cubic Ba₂LaO₆Ta (Fm3̄m, no. 225) by HSE06 → E_f -3.17 eV atom⁻¹
rhombohedral As₂B₄PSb (R3m, no. 160), +1% (112̄0) biaxial strain, out-of-plane dimension fixed by r2SCAN → calculated Eg 0.64 eV
orthorhombic OsTi₃ (Immm, no. 71) by r2SCAN → E_f -0.45 eV atom⁻¹
monoclinic CrIr₂ (C2/m, no. 12) by PBEsol → calculated Eg 0.00 eV
tetragonal Mo₃Nb₅ (P4/mmm, no. 123), pressure: 3 GPa by PET-OMat-S (machine-learned potential) → V/N 17.0 Å3/atom
NaLuO2 (P63/mmc) by B1WC → calculated Eg 5.02 eV
tetragonal ordered Hf₃Mo₀.₅W₀.₅Co₂ (I4/mmm, no. 139) by HSE06 → E_f -0.01 eV atom⁻¹
SrGaPO (P3m1) by PBEsol → E_f -1.64 eV atom⁻¹